According to HSE06, orthorhombic CoBiS (space group Pmn2$_1$, orthorhombic) has a formation energy of -0.2 eV atom⁻¹.
According to RPA@r2SCAN, BTaO4 (space group F-43m) has a formation energy of -2.7 eV atom⁻¹.
At the r2SCAN+rVV10 level, tetragonal Pb$_5$Au$_2$O$_8$ (space group I4/mmm, tetragonal) shows a formation energy of -0.9 eV atom⁻¹.
At the SOGGA level, trigonal EuMn$_2$As$_2$ (space group P-3m1, trigonal) (remark: not the ground state) shows a formation energy of -0.5 eV atom⁻¹.
At the LDA level, monoclinic SnGeSeTe (space group P2$_1$/m, monoclinic) shows a formation energy of -0.2 eV atom⁻¹.
According to PBEsol, monoclinic Sr$_2$CuPbTe$_4$ (space group P2/m, monoclinic) has a formation energy of -0.7 eV atom⁻¹.
According to PET-OMAD-S (machine-learned potential), tetragonal CdCu$_4$ (space group I4/m, tetragonal) has a formation energy of 0.0 eV atom⁻¹.
At the PBEsol level, tetragonal TiPtAl$_2$ (space group P4/mmm, tetragonal) shows a formation energy of -0.7 eV atom⁻¹.